Simulation summary

crystal & system & theory & remark & energy of the conduction-band valley on the Γ→Z line at 0.21 of its length relative to the CB minimum, undoped host [eV] & change on doping of the conduction-band valley energy at 0.21 from Γ to Z relative to E_C [eV] & undoped-host energy of the conduction-band valley at R measured from the conduction band minimum [eV] & change upon doping in the energy offset of the R conduction valley from the CBM [eV] \\
\hline
InAlP2 (P-4m2) with Sn on 3.12% of the Al sites (3.4×10²⁰ cm⁻³) & ordered alloy, periodic array of neutral dopants, at the undoped r2SCAN lattice, no spin-orbit coupling & TASK on r²SCAN geometries & not checked against measurements & 0.109 & -0.012 & 0.103 & 0.015 \\
InAlP2, P-4m2 phase, with 1.56% of P replaced by Ge (3.4 × 10^20 cm^-3) & chemically ordered alloy, periodic neutral impurities, r2SCAN lattice of the undoped host, spin-orbit coupling neglected & TASK on r²SCAN geometries & not checked against measurements & 0.113 & 0.001 & 0.117 & 0.005 \\
InAlP2 (P-4m2) with Be on 12.5% of the Al sites (1.4×10²¹ cm⁻³) & ordered alloy, periodic array of neutral dopants, at the undoped r2SCAN lattice, no spin-orbit coupling & HSE06 on r²SCAN geometries & not checked against measurements & 0.135 & -0.023 & 0.323 & -0.065 \\
InAlP2, P-4m2 phase, with 1.56% of P replaced by S (3.4 × 10^20 cm^-3) & chemically ordered alloy, periodic neutral impurities, r2SCAN lattice of the undoped host, spin-orbit coupling neglected & TASK on r²SCAN geometries & not checked against measurements & 0.109 & -0.001 & 0.103 & 0.014 \\
InAlP2, P-4m2 phase, with 3.12% of P replaced by Si (6.8 × 10^20 cm^-3) & chemically ordered alloy, periodic neutral impurities, r2SCAN lattice of the undoped host, spin-orbit coupling neglected & HSE06 on r²SCAN geometries & not checked against measurements & 0.135 & 0.007 & 0.323 & 0.004 \\